## monoclinic Zn₂SnTe₂Se₂ (P2, #3), at 6 GPa
r2SCAN meta-GGA results
remark: without LO-TO splitting
highest optical phonon frequency at Γ: 236 cm^-1

## orthorhombic Ta₆MoRh (Cmmm, #65)
PET-MAD-S 1.6 (machine-learned potential) results
remark: without LO-TO splitting
highest optical phonon frequency at Γ: 202 cm^-1

## orthorhombic MgCd₂S₃ (Immm, #71)
DFT (PBEsol) results
remark: without LO-TO splitting
highest optical phonon frequency at Γ: 257 cm^-1

## rhombohedral Y₂ZnGeO₆ (R3̄, #148)
DFT (PBEsol) results
remark: without LO-TO splitting
highest optical phonon frequency at Γ: 691 cm^-1

## triclinic MgCdSn₂P₂As₂ (P1, #1)
HSE06 hybrid DFT results
remark: without LO-TO splitting
highest optical phonon frequency at Γ: 355 cm^-1

## rhombohedral MgTe (R3̄m, #166), -1% uniaxial strain along [11-20]
PET-OMat-S+D3(BJ) (machine-learned potential) results
remark: without LO-TO splitting
highest optical phonon frequency at Γ: 262 cm^-1

## tetragonal LaCu₂Zn₂ (I4/mmm, #139), +2% biaxial strain in the (110) plane
HSE06 hybrid DFT results
remark: without LO-TO splitting
highest optical phonon frequency at Γ: 166 cm^-1

## tetragonal HfNbSn (I4/mmm, #139)
DFT (PBEsol) results
remark: without LO-TO splitting
highest optical phonon frequency at Γ: 247 cm^-1